DFT results

According to r2SCAN+SOC, Zn₂GeSiAs₄ in No. 82 (remark: The undoped crystal's own electrons and holes change the coefficient by 10 μV/K or more up to 10¹⁸ per cm³ at 900 K, and the second set's often at heavier doping and lower temperature too. Those values hang on the gap, and on giving electrons and holes the same relaxation time. r2SCAN usually makes a gap too narrow. HSE06 gives these bands a gap of 1.34 eV) has an intrinsic Seebeck coefficient at 600 K of -284 μV K⁻¹ and an intrinsic Seebeck coefficient at 900 K of -170 μV K⁻¹.
At the HSE06+SOC level, Y2Ag2TeSe3 in Cm shows a Seebeck coefficient along the maximum-conductivity direction at zero doping and T = 900 K of -264 μV K⁻¹, a 900 K undoped thermopower along the axis of second-highest σ of -20 μV K⁻¹ and a thermoelectric power of the undoped crystal along its least conducting principal axis at 900 K of 515 μV K⁻¹.
According to r2SCAN+SOC, 1T-TiS₂ (remark: The undoped crystal's own electrons and holes change the coefficient by 10 μV/K or more up to 10¹⁹ per cm³ at 300 K, up to 10²⁰ at 600 K and up to 10²⁰ at 900 K, and the second set's often at heavier doping and lower temperature too. Those values hang on the gap, and on giving electrons and holes the same relaxation time. r2SCAN usually makes a gap too narrow. HSE06 gives these bands a gap of 0.57 eV) has an intrinsic Seebeck coefficient at 300 K of 89 μV K⁻¹, an intrinsic Seebeck coefficient at 600 K of 67 μV K⁻¹ and an intrinsic Seebeck coefficient at 900 K of 55 μV K⁻¹.
According to r2SCAN+SOC, SrCuScSe2S in Cmcm (remark: The undoped crystal's own electrons and holes change the coefficient by 10 μV/K or more up to 10¹⁸ per cm³ at 900 K, and the second set's often at heavier doping and lower temperature too. Those values hang on the gap, and on giving electrons and holes the same relaxation time. r2SCAN usually makes a gap too narrow. HSE06 gives these bands a gap of 1.57 eV) has a Seebeck coefficient along a at zero doping and T = 600 K of -44 μV K⁻¹, a Seebeck coefficient along a at zero doping and T = 900 K of -121 μV K⁻¹, an intrinsic b-axis thermopower at 600 K of -170 μV K⁻¹, an intrinsic b-axis thermopower at 900 K of -89 μV K⁻¹, a Seebeck coefficient Sc of the undoped material at 600 K of 38 μV K⁻¹ and a Seebeck coefficient Sc of the undoped material at 900 K of 67 μV K⁻¹.
At the r2SCAN+SOC level, NdZnAsO in No. 129 (remark: The undoped crystal's own electrons and holes change the coefficient by 10 μV/K or more up to 10¹⁸ per cm³ at 900 K, and the second set's often at heavier doping and lower temperature too. Those values hang on the gap, and on giving electrons and holes the same relaxation time. r2SCAN usually makes a gap too narrow. In the DFT code and without spin-orbit coupling, HSE06 gives these bands a gap of 1.61 eV) shows a Seebeck coefficient along a at zero doping and T = 600 K of -309 μV K⁻¹, a Seebeck coefficient along a at zero doping and T = 900 K of -194 μV K⁻¹, a Seebeck coefficient Sc of the undoped material at 600 K of -434 μV K⁻¹ and a Seebeck coefficient Sc of the undoped material at 900 K of -311 μV K⁻¹.
At the r2SCAN+SOC level, BiSb₇Te₁₂ in No. 12 (remark: The undoped crystal's own electrons and holes change the coefficient by 10 μV/K or more up to 10¹⁸ per cm³ at 300 K, up to 10¹⁹ at 600 K and up to 10²⁰ at 900 K, and the second set's often at heavier doping and lower temperature too. Those values hang on the gap, and on giving electrons and holes the same relaxation time. r2SCAN usually makes a gap too narrow. In the DFT code and without spin-orbit coupling, HSE06 gives these bands a gap of 0.48 eV) shows a Seebeck coefficient along the maximum-conductivity direction at zero doping and T = 300 K of 24 μV K⁻¹, a Seebeck coefficient along the maximum-conductivity direction at zero doping and T = 600 K of 22 μV K⁻¹, a Seebeck coefficient along the maximum-conductivity direction at zero doping and T = 900 K of 22 μV K⁻¹, a 300 K undoped thermopower along the axis of second-highest σ of 19 μV K⁻¹, a 600 K undoped thermopower along the axis of second-highest σ of 22 μV K⁻¹ and a 900 K undoped thermopower along the axis of second-highest σ of 23 μV K⁻¹.
According to r2SCAN+SOC, LiBaGe2 in Pnma (remark: The undoped crystal's own electrons and holes change the coefficient by 10 μV/K or more up to 10²¹ per cm³ at 300 K, up to 10²¹ at 600 K and up to 10²¹ at 900 K, and the second set's often at heavier doping and lower temperature too. Those values hang on the overlap, and on giving electrons and holes the same relaxation time. r2SCAN can close a real gap. HSE06 gives these bands no gap) has an intrinsic Seebeck coefficient at 300 K of 1 μV K⁻¹, an intrinsic Seebeck coefficient at 600 K of 2 μV K⁻¹ and an intrinsic Seebeck coefficient at 900 K of 4 μV K⁻¹.
At the r2SCAN+SOC level, Cu₂ZnGeTe₃S in No. 8 (remark: The undoped crystal's own electrons and holes change the coefficient by 10 μV/K or more up to 10¹⁹ per cm³ at 300 K, up to 10²⁰ at 600 K and up to 10²⁰ at 900 K, and the second set's often at heavier doping and lower temperature too. Those values, of which some even have their sign reversed, hang on the overlap, and on giving electrons and holes the same relaxation time. r2SCAN can close a real gap. HSE06 gives these bands a gap of 0.41 eV) shows a Seebeck coefficient along the maximum-conductivity direction at zero doping and T = 300 K of 38 μV K⁻¹, a Seebeck coefficient along the maximum-conductivity direction at zero doping and T = 600 K of 26 μV K⁻¹, a Seebeck coefficient along the maximum-conductivity direction at zero doping and T = 900 K of 20 μV K⁻¹, a 300 K undoped thermopower along the axis of second-highest σ of 2 μV K⁻¹, a 600 K undoped thermopower along the axis of second-highest σ of 6 μV K⁻¹ and a 900 K undoped thermopower along the axis of second-highest σ of -86 μV K⁻¹.
According to r2SCAN+SOC, AuInTe2 in I-42m has a Seebeck coefficient along a at zero doping and T = 900 K of -380 μV K⁻¹ and a Seebeck coefficient Sc of the undoped material at 900 K of -464 μV K⁻¹.
At the r2SCAN+SOC level, CuSnSbSe₃ in No. 11 (remark: The undoped crystal's own electrons and holes change the coefficient by 10 μV/K or more up to 10¹⁹ per cm³ at 600 K and up to 10²⁰ at 900 K, and the second set's often at heavier doping and lower temperature too. Those values, of which some even have their sign reversed, hang on the gap, and on giving electrons and holes the same relaxation time. r2SCAN usually makes a gap too narrow. HSE06 gives these bands a gap of 0.66 eV) shows an intrinsic Seebeck coefficient at 300 K of 18 μV K⁻¹, an intrinsic Seebeck coefficient at 600 K of 1 μV K⁻¹ and an intrinsic Seebeck coefficient at 900 K of -18 μV K⁻¹.
According to r2SCAN+SOC, ordered Mg₀.₅Hg₀.₅Te in No. 115 (remark: The undoped crystal's own electrons and holes change the coefficient by 10 μV/K or more up to 10¹⁸ per cm³ at 900 K, and the second set's often at heavier doping and lower temperature too. Those values hang on the gap, and on giving electrons and holes the same relaxation time. r2SCAN usually makes a gap too narrow. HSE06 gives these bands a gap of 1.13 eV) has a Seebeck coefficient along a at zero doping and T = 600 K of -495 μV K⁻¹, a Seebeck coefficient along a at zero doping and T = 900 K of -329 μV K⁻¹, a Seebeck coefficient Sc of the undoped material at 600 K of -468 μV K⁻¹ and a Seebeck coefficient Sc of the undoped material at 900 K of -311 μV K⁻¹.
At the HSE06+SOC level, InI in No. 63 shows a Seebeck coefficient along a at zero doping and T = 900 K of -285 μV K⁻¹, an intrinsic b-axis thermopower at 900 K of -320 μV K⁻¹ and a Seebeck coefficient Sc of the undoped material at 900 K of 160 μV K⁻¹.